DFT results

HSE06 run on rock-salt MgS [Fm-3m] finished: net moment = 0.00 μB/atom